DFT results

formula; space group; method; result
MnNaSi2O6; C2/c, no. 15; r2SCAN+U; "shear modulus μ 70 GPa; modulus of elasticity 177 GPa"
NbIBr3; P-1, no. 2; DFT-HSE06; computed minimum vertical gap between the valence and conduction bands 1.34 eV